DFT results

| Formula | Case | Theory | Calculated largest energy gap near the Fermi level [eV] | Calculated energy separation between the highest filled and lowest empty states [eV] | Total spin moment m_s of the cell [Bohr magnetons] | Maximum local spin moment [Bohr magnetons] | experiment |
|---|---|---|---|---|---|---|---|
| hexagonal InGaO3 | indium-site beryllium, 1 in every 6 substituted | HSE06 | 2.608 | 0.300 | 1 | 0.342 | undoped InGaO3 (β-Ga2O3 type, C2/m): band gap = 3.3 eV (approximate) |